First-principles data

ScCp3 adsorbed on Al/Sc-terminated Al3Sc(111) precovered with 2.5 CH3CH(CH2)CH3 per nm², 2.03 nm² cell by rev-vdW-DF2 -> closest C(ads)–Sc(surf) contact 2.50 Å, r_max(Sc–C), adsorbate-internal bonds 2.59 Å, maximum C-C bond length within the adsorbate 1.45 Å